Compound, System, Method, Remark, Result
amorphous InGaZnO4 (cooled at 3 K/ps), "In atom (bonded to 6 O at 2.12 to 2.24 Å), defect-free, quenched sample 6", r²SCAN with semicore states, "such values missed their lab check, which had only other elements; a learned potential made the glass; the sign means little, as η is near 1", quadrupole coupling C_Q of ¹¹⁵In 99 MHz
a-InGaO (In:Ga = 2:1), "In atom (bonded to 6 O; to 5 O without the defect; 3.63 Å from the defect) at an O vacancy (charge +2; the missing O was bonded to 4 In; nearest metals In at 2.2 Å, In at 2.3 Å, In at 2.3 Å, In at 2.5 Å and In at 3.6 Å)", HSE06 on r²SCAN geometries, "such values missed their lab check, which had only other elements; a learned potential made the glass", quadrupole coupling C_Q of ¹¹⁵In 224 MHz
"amorphous multicomponent oxide with In, Ga and Zn cations in a mole ratio of 1:4:1", "In atom (bonded to 5 O; 3.63 Å from the defect) at interstitial H (charge +1; as a hydroxyl; nearest metals Ga at 2.3 Å, In at 2.8 Å, Ga at 3.0 Å, Zn at 3.1 Å and Ga at 3.2 Å)", DFT (r2SCAN), "such values missed their lab check, which had only other elements; a learned potential made the glass; includes a lasting rearrangement of the glass", quadrupole coupling C_Q of ¹¹⁵In -101 MHz; field-gradient asymmetry η 0.60
amorphous In-Ga-Zn oxide (In:Ga:Zn = 3:1:1), "In atom (bonded to 5 O; 3.71 Å from the defect) at an O vacancy with one H 2.9 Å away (charge -1; as H on metal; the missing O was bonded to 2 In, 1 Ga and 1 Zn; the metals nearest to the vacant site are In at 1.4 Å, Ga at 1.7 Å, In at 2.5 Å, Zn at 2.5 Å and In at 3.6 Å)", HSE06 on r²SCAN geometries, "such values missed their lab check, which had only other elements; a learned potential made the glass; metals trap two of the electrons, and in HSE06 such forms are almost never as stable as charge +1", quadrupole coupling C_Q of ¹¹⁵In 187 MHz
"amorphous multicomponent oxide with In, Ga and Zn cations in a mole ratio of 2:3:1", "In atom (bonded to 6 O at 2.11 to 2.29 Å), undefected host, quenched structure no. 3", LAK on r²SCAN geometries, "such values missed their lab check, which had only other elements; a learned potential made the glass", quadrupole coupling C_Q of ¹¹⁵In -154 MHz
a-InGaO (In:Ga = 3:1), "In atom (bonded to 6 O; 3.34 Å from the defect) at interstitial H (charge -1; as a hydroxyl; nearest metals In at 2.5 Å, In at 2.6 Å, In at 2.8 Å, In at 3.0 Å and In at 3.3 Å)", DFT (r2SCAN), "such values missed their lab check, which had only other elements; a learned potential made the glass; it may ionize in a larger cell; metals trap two of the electrons, and in HSE06 such forms are almost never as stable as charge +1", quadrupole coupling C_Q of ¹¹⁵In 116 MHz; field-gradient asymmetry η 0.39
amorphous In-Zn oxide (In:Zn = 2:1), "In atom (bonded to 6 O; 2.83 Å from the defect) at an O vacancy holding two H (charge +2; as one H on metal and a hydroxyl; the missing O was bonded to 4 In; nearest metals In at 2.1 Å, In at 2.3 Å, In at 2.3 Å, In at 2.7 Å and Zn at 3.7 Å)", HSE06 on r²SCAN geometries, "such values missed their lab check, which had only other elements; a learned potential made the glass", quadrupole coupling C_Q of ¹¹⁵In -219 MHz
amorphous-phase In2O3, "In atom (bonded to 5 O; 2.33 Å from the defect) at an O vacancy with one H 3.3 Å away (charge -1; as H on metal; the missing O was bonded to 3 In; the metals nearest to the vacant site are In at 1.4 Å, In at 1.9 Å, In at 2.3 Å, In at 3.1 Å and In at 3.8 Å)", DFT (r2SCAN), "such values missed their lab check, which had only other elements; a learned potential made the glass; metals trap two of the electrons, and in HSE06 such forms are almost never as stable as charge +1", quadrupole coupling C_Q of ¹¹⁵In -229 MHz; field-gradient asymmetry η 0.80
amorphous In-Ga-Zn oxide (In:Ga:Zn = 4:1:1), "In atom (bonded to 6 O; 2.66 Å from the defect) at an O vacancy holding one H (charge -1; as H on metal; the missing O was bonded to 4 In; nearest metals In at 1.6 Å, In at 2.0 Å, In at 2.3 Å, In at 2.7 Å and In at 3.8 Å)", LAK on r²SCAN geometries, "such values missed their lab check, which had only other elements; a learned potential made the glass; it may ionize in a larger cell; metals trap two of the electrons, and in HSE06 such forms are almost never as stable as charge +1", quadrupole coupling C_Q of ¹¹⁵In -170 MHz
amorphous In-Ga-Zn oxide (In:Ga:Zn = 2:1:2), "In atom (bonded to 5 O; 2.79 Å from the defect) at interstitial H (charge -1; as a hydroxyl; nearest metals Zn at 2.5 Å, In at 2.7 Å, In at 2.8 Å, In at 3.0 Å and Zn at 3.1 Å)", HSE06 on r²SCAN geometries, "such values missed their lab check, which had only other elements; a learned potential made the glass; metals trap two of the electrons, and in HSE06 such forms are almost never as stable as charge +1; includes a lasting rearrangement of the glass", quadrupole coupling C_Q of ¹¹⁵In 301 MHz
amorphous In-Ga-Zn oxide (In:Ga:Zn = 5:1:3), "In atom (bonded to 5 O; 3.75 Å from the defect) at interstitial H (charge -1; as H on metal; nearest metals Zn at 1.7 Å, In at 1.9 Å, Zn at 2.6 Å, In at 3.2 Å and In at 3.3 Å)", DFT (r2SCAN), "such values missed their lab check, which had only other elements; a learned potential made the glass; usually not the lowest form at this charge; includes a lasting rearrangement of the glass", quadrupole coupling C_Q of ¹¹⁵In -369 MHz; field-gradient asymmetry η 0.69
"amorphous multicomponent oxide with In, Ga and Zn cations in a mole ratio of 3:2:1", "In atom (bonded to 5 O at 2.09 to 2.17 Å), undefected host, quenched structure no. 7", r²SCAN with semicore states, "such values missed their lab check, which had only other elements; a learned potential made the glass", quadrupole coupling C_Q of ¹¹⁵In 323 MHz
"amorphous multicomponent oxide with In, Ga and Zn cations in a mole ratio of 3:1:2", "In atom (bonded to 6 O; 3.84 Å from the defect) at an O vacancy with one H 4.0 Å away (charge -1; as H on metal; the missing O was bonded to 2 In and 2 Zn; the metals nearest to the vacant site are In at 1.3 Å, In at 1.7 Å, In at 2.8 Å, Zn at 3.8 Å and Ga at 3.8 Å)", HSE06 on r²SCAN geometries, "such values missed their lab check, which had only other elements; a learned potential made the glass; metals trap two of the electrons, and in HSE06 such forms are almost never as stable as charge +1", quadrupole coupling C_Q of ¹¹⁵In -170 MHz
a-InZnO (In:Zn = 5:1), "In atom (neighbours O at 2.10, 2.17, 2.20 and 2.23 Å; H at 1.75 Å; nearest metal In at 3.02 Å; 1.75 Å from the defect) at an O vacancy holding one H (charge -1; as H on metal; the missing O was bonded to 4 In; nearest metals In at 1.9 Å, In at 2.0 Å, In at 2.3 Å, In at 2.9 Å and Zn at 3.7 Å)", HSE06 on r²SCAN geometries, "such values missed their lab check, which had only other elements; a learned potential made the glass; it may ionize in a larger cell; metals trap two of the electrons, and in HSE06 such forms are almost never as stable as charge +1", quadrupole coupling C_Q of ¹¹⁵In -425 MHz; field-gradient asymmetry η 0.31
"amorphous multicomponent oxide with In, Ga and Zn cations in a mole ratio of 1:3:6", "In atom (bonded to 5 O; 3.35 Å from the defect) at interstitial H (charge -1; as H on metal; nearest metals Zn at 1.6 Å, Zn at 1.8 Å, Zn at 2.6 Å, Ga at 2.9 Å and Ga at 3.4 Å)", DFT (r2SCAN), "such values missed their lab check, which had only other elements; a learned potential made the glass; usually not the lowest form at this charge; includes a lasting rearrangement of the glass", quadrupole coupling C_Q of ¹¹⁵In 332 MHz; field-gradient asymmetry η 0.48
"amorphous multicomponent oxide with In, Ga and Zn cations in a mole ratio of 2:1:3", "In atom (bonded to 6 O; 3.94 Å from the defect) at interstitial H (charge -1; as a hydroxyl; nearest metals Zn at 2.5 Å, Zn at 2.6 Å, Zn at 2.6 Å, Ga at 2.7 Å and In at 2.7 Å)", LAK on r²SCAN geometries, "such values missed their lab check, which had only other elements; a learned potential made the glass; it may ionize in a larger cell; metals trap two of the electrons, and in HSE06 such forms are almost never as stable as charge +1", quadrupole coupling C_Q of ¹¹⁵In -213 MHz
amorphous In-Ga-Zn oxide (In:Ga:Zn = 1:1:2), "In atom (bonded to 4 O; to 5 O without the defect; 2.28 Å from the defect) at an O vacancy (charge +2; the missing O was bonded to 2 In and 1 Ga; nearest metals In at 2.3 Å, In at 2.3 Å, Ga at 3.2 Å, Ga at 3.3 Å and Ga at 3.3 Å)", HSE06 on r²SCAN geometries, "such values missed their lab check, which had only other elements; a learned potential made the glass; includes a lasting rearrangement of the glass", quadrupole coupling C_Q of ¹¹⁵In -255 MHz
a-InZnO (In:Zn = 1:2), "In atom (bonded to 6 O at 2.10 to 2.31 Å), undefected host, quenched structure no. 5", r²SCAN with semicore states, "such values missed their lab check, which had only other elements; a learned potential made the glass", quadrupole coupling C_Q of ¹¹⁵In -180 MHz
amorphous In-Ga-Zn oxide (In:Ga:Zn = 2:1:1), "In atom (bonded to 6 O at 2.14 to 2.33 Å), defect-free, quenched sample 8", r²SCAN with semicore states, "such values missed their lab check, which had only other elements; a learned potential made the glass", quadrupole coupling C_Q of ¹¹⁵In 231 MHz
a-InGaO (In:Ga = 1:2), "In atom (bonded to 6 O at 2.11 to 2.35 Å), undefected host, quenched structure no. 7", r²SCAN with semicore states, "such values missed their lab check, which had only other elements; a learned potential made the glass", quadrupole coupling C_Q of ¹¹⁵In 178 MHz
"amorphous multicomponent oxide with In, Ga and Zn cations in a mole ratio of 10:1:1", "In atom (bonded to 6 O; 3.86 Å from the defect) at interstitial H (charge -1; as H on metal; nearest metals In at 1.8 Å, In at 2.8 Å, Zn at 2.9 Å, Ga at 3.2 Å and In at 3.2 Å)", HSE06 on r²SCAN geometries, "such values missed their lab check, which had only other elements; a learned potential made the glass; usually not the lowest form at this charge; includes a lasting rearrangement of the glass; the sign means little, as η is near 1", quadrupole coupling C_Q of ¹¹⁵In -224 MHz
amorphous In-Ga-Zn oxide (In:Ga:Zn = 5:1:6), "In atom (bonded to 5 O; 3.46 Å from the defect) at an O vacancy (charge +2; the missing O was bonded to 2 In and 1 Ga; nearest metals Ga at 1.8 Å, In at 2.4 Å, In at 2.6 Å, Zn at 3.2 Å and In at 3.5 Å)", HSE06 on r²SCAN geometries, "such values missed their lab check, which had only other elements; a learned potential made the glass", quadrupole coupling C_Q of ¹¹⁵In 246 MHz
amorphous In-Zn oxide (In:Zn = 1:1), "In atom (bonded to 6 O; 2.90 Å from the defect) at interstitial H (charge -1; as a hydroxyl; nearest metals In at 2.5 Å, In at 2.5 Å, In at 2.7 Å, Zn at 2.8 Å and In at 2.9 Å)", LAK on r²SCAN geometries, "such values missed their lab check, which had only other elements; a learned potential made the glass; it may ionize in a larger cell; metals trap two of the electrons, and in HSE06 such forms are almost never as stable as charge +1", quadrupole coupling C_Q of ¹¹⁵In 183 MHz
a-InZnO (In:Zn = 1:3), "In atom (bonded to 5 O; 3.33 Å from the defect) (the higher in coupling of 2 such) at an O vacancy holding two H (charge 0; as two H on metals; the missing O was bonded to 1 In and 3 Zn; nearest metals In at 2.0 Å, Zn at 2.1 Å, Zn at 2.1 Å, Zn at 2.3 Å and In at 3.3 Å)", DFT (r2SCAN), "such values missed their lab check, which had only other elements; a learned potential made the glass", quadrupole coupling C_Q of ¹¹⁵In 312 MHz; field-gradient asymmetry η 0.65
amorphous In-Ga oxide (In:Ga = 1:1), "In atom (neighbours O at 2.10, 2.12, 2.13, 2.13 and 2.20 Å; nearest metal Ga at 2.95 Å; 2.36 Å from the defect) at an O vacancy (charge +2; the missing O was bonded to 1 In and 2 Ga; nearest metals Ga at 1.9 Å, Ga at 2.1 Å, In at 2.4 Å, In at 3.4 Å and In at 3.6 Å)", DFT (r2SCAN), "such values missed their lab check, which had only other elements; a learned potential made the glass; the sign means little, as η is near 1", quadrupole coupling C_Q of ¹¹⁵In 206 MHz; field-gradient asymmetry η 0.94